crystal  system  theory  remark  mean ICOHP of the intact back bonds to C before the modification (surface C bonded to 1 F of the added atoms) [eV]  mean ICOHP of the intact back bonds to C after the modification (surface C bonded to 1 F of the added atoms) [eV]
diamond(100)-(2×1), with one H on each dimer atom, after replacing 7.9 H per nm² by F  surface unit cell of 1.01 nm²  r2SCAN+rVV10  from a provisional projection  -10.07  -10.32